Formula & Space group & System & Theory & Result & experiment \\
\hline
SbI3 & R-3 & on the lattice of AsI3 & r2SCAN+D3(BJ) & calculated E_g (direct) 2.241 eV & unstrained SbI3 (R-3): band gap 2.3 eV \\
CuPt-type Ga2AsSb & - & -2.25% (0001) biaxial strain & r2SCAN meta-GGA & a-axis length 4.084 Å; cell length c 20.69 Å; calculated density 5.602 g/cm3; ⟨d_NN⟩ 2.487 Å; shortest Ga nearest-neighbour distance 2.448 Å; maximum distance from Ga to its first-shell neighbors 2.651 Å & - \\